Task: estimate the scalar-relativistic r²SCAN result for a free pair of neutral hafnium and platinum atoms (b = 0 trajectory on the lowest electronic state found, as a function of relative translational energy) (remark: not checked against measurements; lacks spin-orbit coupling, which matters here).
Answer: distance of closest approach at 1 eV 1.746 angstrom, distance of closest approach at 3 eV 1.702 angstrom, distance of closest approach at 10 eV 1.596 angstrom, distance of closest approach at 30 eV 1.434 angstrom and distance of closest approach at 100 eV 1.206 angstrom

Task: estimate the scalar-relativistic CCSD(T) result for an isolated pair of neutral O and Ir atoms (lowest electronic state found, head-on collision, by centre-of-mass energy) (remark: not checked against measurements).
Answer: distance of closest approach at 300 eV 0.683 angstrom, distance of closest approach at 1000 eV 0.486 angstrom and distance of closest approach at 3000 eV 0.3297 angstrom

Task: estimate the scalar-relativistic Hartree-Fock result for a free pair of neutral strontium and iodine atoms (b = 0 trajectory on the lowest electronic state found, as a function of relative translational energy) (remark: not checked against measurements).
Answer: distance of closest approach at 1000 eV 0.704 angstrom and distance of closest approach at 3000 eV 0.4948 angstrom

Task: estimate the scalar-relativistic LDA result for a free pair of neutral cobalt and lutetium atoms (b = 0 trajectory on the lowest electronic state found, as a function of relative translational energy) (remark: not checked against measurements).
Answer: distance of closest approach at 1000 eV 0.633 angstrom and distance of closest approach at 3000 eV 0.4601 angstrom